1. Ti<sub>5</sub>NbC<sub>4</sub> [C2/m], compare: mixture: LDA against the same mixture relaxed again LDA decomposition energy (compound minus competing-phase mixture) 66 meV per atom